* SiH₃ adsorbed on Ru(0001) bearing a monolayer H overlayer in fcc hollows, molecular adsorbate, areal density 0.99 nm⁻²: RPBE (remark: a bond of the surface opens) shortest Si(adsorbate)-Ru(surface) bond length 2.45 Å
* SiH2OH adsorbed on Ru/Si-terminated CsCl-type RuSi(110): rev-vdW-DF2 shortest adsorbate-to-substrate Si–Ru bond distance 2.40 Å, shortest adsorbate-to-substrate H–Ru bond distance 1.71 Å, d(O–H) in the adsorbate 0.97 Å, d(O–Si) in the adsorbate 1.66 Å, longest Si-H bond length in the adsorbate 1.78 Å